| formula | symmetry | system | functional | remark | result |
|---|---|---|---|---|---|
| Fe4CoIr3 | #229 | - | r2SCAN | - | total magnetic moment per atom 2.21 μB/atom |
| RuReBr2Cl4 | #12 | - | r2SCAN+rVV10 | - | density 4.94 g/cm³; energy above the convex hull of competing phases 63 meV/atom; energy of cohesion 3.53 eV per atom |
| Fe3AlO6 | Pna21 | - | HSE06 | - | enthalpy of formation -2.08 eV per atom |
| GdIr4B | #65 | - | r2SCAN | - | modulus of elasticity in shear 104 GPa; E-modulus 275 GPa |
| sodium gadolinium fluoride | #141 | - | PBE | - | density 5.01 g/cm³; energy above the convex hull of competing phases -35 meV/atom; energy of cohesion 5.20 eV per atom |
| barium fluorosilicate | #148 | - | G0W0@r2SCAN | - | smallest direct quasiparticle gap from G0W0 on top of r2SCAN 12.89 eV; direct QP gap minus fundamental QP gap (G_0W_0 from r2SCAN) 0.00 eV |
| BaIn2O4 | #227 | - | r2SCAN+rVV10 | - | total magnetic moment per atom 0.00 μB/atom |
| CsLiPtSe3 | #11 | - | vdW-DF-cx | - | energy above the convex hull of competing phases 48 meV/atom |
| Mg2TcO4 | #44 | - | r2SCAN | - | total magnetic moment per atom 0.00 μB/atom |
| Mg3Zn3Sb4 | #156 | - | HSE06 | - | calculated band gap 0.00 eV |
| MgSnF6 | R-3 | - | r2SCAN+rVV10 | - | bulk modulus 30 GPa |
| Lu3TaO4N2 | #1 | - | HSE06 | - | enthalpy of formation -2.83 eV per atom |
| MnPtGa4 | #131 | - | r2SCAN | - | density 8.62 g/cm³; energy above the convex hull of competing phases 101 meV/atom; energy of cohesion 3.68 eV per atom; DOS at EF 0.38 per eV per atom |
| InS | Pnnm | - | PBE | - | total magnetic moment per atom 0.00 μB/atom |
| NaMo2O2(PO4)(P2O7) | #2 | - | r2SCAN+U | the magnetic order is undecided | total magnetic moment per atom 0.00 μB/atom |
| Mg2TeS | #33 | - | PBE | - | volume per atom 28.2 Å^3/atom |
| CrZrF6 | #139 | - | r2SCAN | - | volume per atom 17.4 Å^3/atom |
| RbScO2 | P63/mmc | - | HSE06 | - | calculated band gap 5.10 eV |
| Li2V2O5(SO4) | #9 | NSP calculation | r2SCAN+U | - | volume per atom 12.9 Å^3/atom |
| CsMgBi | P4/nmm | - | PBE | - | density 5.09 g/cm³; energy of cohesion 2.07 eV per atom |
| Cu3Hg(OH)6Cl2 | #166 | - | r2SCAN+rVV10 | - | volume per atom 11.2 Å^3/atom |
| Rb2Li4Te3 | #139 | - | r2SCAN | - | optical dielectric constant calculated with r2SCAN 4.24 |
| SrCa2SnS4 | R-3m | - | r2SCAN | - | density 3.48 g/cm³; energy above the convex hull of competing phases 59 meV/atom; energy of cohesion 4.54 eV per atom |
| LaNiPt4 | Cmmm | - | r2SCAN | - | maximum atomic magnetic moment μ_max 0.72 μ_B; saturation magnetization 0.11 T; modulus of the electron spin polarization P(EF) 4 %; energy by which FM order is favored over the best competing order 20.8 meV per magnetic atom |